Task: estimate the DFT (r2SCAN) result for a (100)-oriented titanite-type CaO5Si2 surface (terminated by O over O and CaSi2O).
Answer: filled surface states above valence top 0.23 eV, empty surface states below conduction bottom 0.58 eV and tensile surface stress averaged over directions 2.7 N/m

Q: What does DFT (r2SCAN) give for a (110)-oriented Ba2O6TiZr surface [Fm-3m, cubic] (terminated by 2 O over Ba2ZrTiO2)?
A: The filled surface states above valence top is 0.42 eV and the tensile surface stress averaged over directions is -1.1 N/m.

Task: estimate the DFT (r2SCAN) result for a (110)-oriented B2CsO6Ta surface [Pmn21, orthorhombic] (terminated by O (out of BO2) over BO (out of BO2) and 2 O).
Answer: filled surface states above valence top 0.63 eV and tensile surface stress averaged over directions -0.3 N/m

Task: estimate the DFT (r2SCAN) result for a (100)-oriented γ-barium metaphosphate surface (terminated by O over O and Ba).
Answer: filled surface states above valence top 0.19 eV, empty surface states below conduction bottom 0.15 eV and tensile surface stress averaged over directions 0.5 N/m

Task: estimate the r²SCAN+rVV10 result for a (103)-oriented BiInS3 surface [Pnma, orthorhombic] (terminated by S over 3 S).
Answer: filled surface states above valence top 0.22 eV, empty surface states below conduction bottom 0.15 eV and tensile surface stress averaged over directions 0.5 N/m

Task: estimate the DFT (r2SCAN) result for a (001)-oriented wolframite indium orthotantalate surface [P2/c, monoclinic] (terminated by O over O and InTa).
Answer: filled surface states above valence top 0.60 eV, empty surface states below conduction bottom 0.33 eV and tensile surface stress averaged over directions 1.3 N/m

Q: What does DFT (r2SCAN) give for the (113) surface of CaAl2Se2S2 [Cccm] (ending in CaAl2 over S)?
A: The filled surface states above valence top is 0.37 eV and the tensile surface stress averaged over directions is -0.1 N/m.

Task: estimate the r²SCAN+rVV10 result for a (100)-oriented surface of K2MoOCl5 (potassium pentachlorooxomolybdate(V)) [Pnma, orthorhombic] (terminated by half a layer of Cl over Cl).
Answer: filled surface states above valence top 0.26 eV and tensile surface stress averaged over directions 0.0 N/m